Simulation summary

- Mg3Ni5Pt (R-3m), (01-12) surface: r2SCAN meta-GGA surface energy 1.78 J/m²
- Tb5Ag2Sb (Pna21), (100) surface: r2SCAN+rVV10 surface energy 1.26 J/m²
- L10 CuAu (P4/mmm), (101) surface: r2SCAN meta-GGA surface energy 1.12 J/m²
- Li2H3IO6(11-20) surface (No. 173): r2SCAN+rVV10 surface energy 0.63 J/m²
- SrMnO3(211) surface (No. 221): r2SCAN meta-GGA (remark: may be polar) surface energy 2.08 J/m²
- Ba3O2(O2) (No. 186), (10-10) slab: r2SCAN meta-GGA surface energy 0.50 J/m²
- LiPtAl2(221) surface (No. 225): r2SCAN meta-GGA surface energy 1.32 J/m²
- V3WRe4OsAl (I4/mmm), (105) surface: r2SCAN meta-GGA surface energy 3.56 J/m²